Calculated properties

An In atom (bonded to 5 O; 3.07 Å from the defect) at interstitial H (charge -1; as a hydroxyl; nearest metals Ga at 2.4 Å, Zn at 2.5 Å, Ga at 2.6 Å, Zn at 2.6 Å and Zn at 3.0 Å) in low-density amorphous InGaZnO4 (5.24 g/cm³) was studied in r²SCAN (remark: such values missed their lab check, which had only other elements; a learned potential made the glass; metals trap two of the electrons, and in HSE06 such forms are almost never as stable as charge +1; includes a lasting rearrangement of the glass), where its ¹¹⁵In C_Q equals -217 MHz and its EFG asymmetry parameter η equals 0.72.